AlHI2 adsorbed on Al-terminated Al3Ti(110)
functional: detailed balance with unit sticking on RPBE//rev-vdW-DF2
remark: the same calculation in rev-vdW-DF2 missed its lab check on binding energies
log10(k_des/s⁻¹) at 200 °C: 2.1
log10(k_des/s⁻¹) at 300 °C: 4.8
log10(k_des/s⁻¹) at 400 °C: 6.6

CF4 adsorbate on Rh(111)
functional: detailed balance with unit sticking on rev-vdW-DF2
remark: this method missed its lab check on binding energies
log10(k_des/s⁻¹) at 200 °C: 13.4
log10(k_des/s⁻¹) at 300 °C: 13.5
log10(k_des/s⁻¹) at 400 °C: 13.5

Ru(EtCp)2 adsorbed on Ru(0001)
functional: detailed balance with unit sticking on optB88-vdW//rev-vdW-DF2
remark: the same calculation in rev-vdW-DF2 missed its lab check on binding energies
log10(k_des/s⁻¹) at 200 °C: 2.1
log10(k_des/s⁻¹) at 300 °C: 4.8
log10(k_des/s⁻¹) at 400 °C: 6.7

SiH2Br2 adsorbed on Mo(321)
functional: detailed balance with unit sticking on optB88-vdW//rev-vdW-DF2
remark: the same calculation in rev-vdW-DF2 missed its lab check on binding energies; some starts fell apart, so it may be short-lived
log10(k_des/s⁻¹) at 200 °C: 5.5
log10(k_des/s⁻¹) at 300 °C: 7.3
log10(k_des/s⁻¹) at 400 °C: 8.5

PH3 adsorbed on Mo/Si-terminated tetragonal MoSi2(110)
functional: detailed balance with unit sticking on rev-vdW-DF2
remark: this method missed its lab check on binding energies
log10(k_des/s⁻¹) at 200 °C: -0.1
log10(k_des/s⁻¹) at 300 °C: 2.6
log10(k_des/s⁻¹) at 400 °C: 4.4

Ru(chd)(CO)3 adsorbed on Al-terminated RuAl(100), chd: 1,3-cyclohexadiene
functional: detailed balance with unit sticking on r2SCAN+rVV10//rev-vdW-DF2
remark: the same calculation in rev-vdW-DF2 missed its lab check on binding energies; an adsorbed state has a lower form, perhaps behind a barrier
log10(k_des/s⁻¹) at 200 °C: 7.3
log10(k_des/s⁻¹) at 300 °C: 9.4
log10(k_des/s⁻¹) at 400 °C: 10.9

SiH3CH3 adsorbate on W(110)
functional: detailed balance with unit sticking on rev-vdW-DF2
remark: this method missed its lab check on binding energies
log10(k_des/s⁻¹) at 200 °C: -13.6
log10(k_des/s⁻¹) at 300 °C: -8.3
log10(k_des/s⁻¹) at 400 °C: -4.7

CO2 adsorbed on Si-terminated CoSi2(111)
functional: detailed balance with unit sticking on r2SCAN+rVV10//rev-vdW-DF2
remark: the same calculation in rev-vdW-DF2 missed its lab check on binding energies
log10(k_des/s⁻¹) at 200 °C: 7.4
log10(k_des/s⁻¹) at 300 °C: 9.0
log10(k_des/s⁻¹) at 400 °C: 10.1

HCl adsorbed on Al/Co-terminated CoAl(110)
functional: detailed balance with unit sticking on optB88-vdW//rev-vdW-DF2
remark: the same calculation in rev-vdW-DF2 missed its lab check on binding energies
log10(k_des/s⁻¹) at 200 °C: 11.2
log10(k_des/s⁻¹) at 300 °C: 11.6
log10(k_des/s⁻¹) at 400 °C: 11.8

BH2N(C(CH3)(NCH(CH3)2))(CH(CH3)2) bound to the (111) facet of Cu
functional: detailed balance with unit sticking on r2SCAN+rVV10//rev-vdW-DF2
remark: the same calculation in rev-vdW-DF2 missed its lab check on binding energies
log10(k_des/s⁻¹) at 200 °C: 3.0
log10(k_des/s⁻¹) at 300 °C: 6.0
log10(k_des/s⁻¹) at 400 °C: 8.0

SiO adsorbed on Al-terminated γ-TiAl(110)
functional: detailed balance with unit sticking on r2SCAN+rVV10//rev-vdW-DF2
remark: the same calculation in rev-vdW-DF2 missed its lab check on binding energies; some starts fell apart, so it may be short-lived; the slab's lower magnetic state isn't used
log10(k_des/s⁻¹) at 200 °C: -17.9
log10(k_des/s⁻¹) at 300 °C: -11.9
log10(k_des/s⁻¹) at 400 °C: -7.8

HCN* on Al/Ir-terminated IrAl(110)
functional: detailed balance with unit sticking on optB88-vdW//rev-vdW-DF2
remark: the same calculation in rev-vdW-DF2 missed its lab check on binding energies
log10(k_des/s⁻¹) at 200 °C: 5.7
log10(k_des/s⁻¹) at 300 °C: 7.7
log10(k_des/s⁻¹) at 400 °C: 9.0

atomic Cl adsorbed on Ir(111)
functional: detailed balance with unit sticking on RPBE//rev-vdW-DF2
remark: the same calculation in rev-vdW-DF2 missed its lab check on binding energies
log10(k_des/s⁻¹) at 200 °C: -12.5
log10(k_des/s⁻¹) at 300 °C: -7.8
log10(k_des/s⁻¹) at 400 °C: -4.5

SiF3I/RhSi(011) (MnP-type, Si-terminated, axes b < a < c)
functional: detailed balance with unit sticking on rev-vdW-DF2
remark: this method missed its lab check on binding energies
log10(k_des/s⁻¹) at 200 °C: 11.9
log10(k_des/s⁻¹) at 300 °C: 12.5
log10(k_des/s⁻¹) at 400 °C: 12.9

Ta(CH3)3Cl2 adsorbed on Si-terminated TaSi2(10-12)
functional: detailed balance with unit sticking on r2SCAN+rVV10//rev-vdW-DF2
remark: the same calculation in rev-vdW-DF2 missed its lab check on binding energies
log10(k_des/s⁻¹) at 200 °C: 9.0
log10(k_des/s⁻¹) at 300 °C: 11.2
log10(k_des/s⁻¹) at 400 °C: 12.7